Simulation summary

Crystal	Space group	System	Method	Calculated largest gap near E_F [eV]	Calculated occupied-unoccupied gap [eV]
Ga2S2Te	I41md	Ta substituting for Ga, 1 in 16	DFT-LDA	1.232	0.262
Cd2Zn2SSe3	Amm2	-	HSE06 hybrid DFT	1.852	1.852